Simulation summary

Calculations on a (010) slab of LuSeO3F (P2_1/m) (t_film = 6.9 Å) with PET-OMat-S (machine-learned potential) yield a surface energy of 0.38 J/m². Calculations on the (100) surface of LaNiGe3 (I4mm) (8.7 Å film) with r2SCAN yield a surface energy of 0.87 J/m². With MACE-MPA-0 (machine-learned potential), we obtain for a (11-20) slab of Ag6InAl (R-3) (t_film = 11.5 Å) a surface energy of 0.65 J/m². With N12, we obtain for a (10-10) slab of Y3RhGa3Sn2 (P-62m) (t_film = 18.6 Å) (remark: doubtful: it includes the strain energy of another functional's geometry) a surface energy of 1.04 J/m². Calculations on a (11-20) slab of CsLaTe2 (R3m) (t_film = 7.0 Å) with SevenNet-0 (machine-learned potential) yield a surface energy of 0.38 J/m². With MACE-MPA-0 (machine-learned potential), we obtain for a (001) slab of rutile VO2 (t_film = 5.6 Å) a surface energy of 1.13 J/m². With r2SCAN+D3(BJ), we obtain for the (311) surface of Po (Pm-3m) (7.0 Å film) (remark: doubtful: it includes the strain energy of another functional's geometry) a surface energy of 0.42 J/m². Calculations on a (100) slab of Mn2AlSi (I4/mmm) (t_film = 3.7 Å) with r2SCAN yield a surface energy of 1.48 J/m². With MACE-MPA-0 (machine-learned potential), we obtain for a (010) slab of NbRuP (Pnma) (t_film = 5.6 Å) a surface energy of 2.21 J/m². Calculations on a (001) slab of Ca2AgGaN (P2_1/m) (t_film = 14.7 Å) with PBEsol yield a surface energy of 0.60 J/m². With PBEsol, we obtain for a (11-20) slab of Zr3MoAl2N2 (P3m1) (t_film = 7.9 Å) a surface energy of 1.97 J/m². Calculations on a (010) slab of HfO2 (Pmn2_1) (t_film = 10.2 Å) with PBEsol yield a surface energy of 1.02 J/m². Calculations on a (001) slab of MgHf2S4 (C2/m) (t_film = 11.0 Å) with BLYP (remark: doubtful: it includes the strain energy of another functional's geometry) yield a surface energy of 1.39 J/m². Calculations on a (110) slab of Pd2AgSn (Fm-3m) (t_film = 4.5 Å) with MACE-MPA-0 (machine-learned potential) yield a surface energy of 0.75 J/m². With PBEsol, we obtain for a (10-11) slab of Ce2N2Se (P-3m1) (t_film = 9.1 Å) a surface energy of 1.30 J/m². Calculations on the (010) surface of Mg2Zn2Se3Te (Cm) (4.2 Å film) with HSE06 yield a surface energy of 0.30 J/m².